| formula | symmetry | functional | remark | effective mass of electrons [m₀] |
|---|---|---|---|---|
| InGaF₆ | R-3 | HLE17 | - | 0.60 |
| BiInS₃ | Cmc2₁ | HSE06+D3(BJ) | - | 0.54 |
| NbCoSi | F-43m | HLE17 | - | 0.19 |
| Rb₂LuInI₆ | Fm-3m | DFT-LDA | - | 0.32 |
| Mg₃AlGaSe₆ | R3m | OFR2 | doubtful: the gap is so narrow that the bands may be inverted | 0.18 |
| RbCsS | F-43m | DFT-LDA | - | 0.34 |
| Cu₂ZrSeS₂ | Cm | r²SCAN | - | 0.85 |
| Pb₄SeS₂Te | Pmmm | optB88-vdW | doubtful: the gap is so narrow that the bands may be inverted | 0.16 |
| NaZnAsO₄ (sodium zinc arsenate) | I-4 | r²SCAN | - | 0.45 |
| BiPSe₂I₂ | Pm | rVV10 | - | 0.21 |
| KAlSi | P63/mmc | GGA-PBEsol | - | 0.34 |
| PbSr₃S₄ | P4/mmm | rSCAN | - | 0.23 |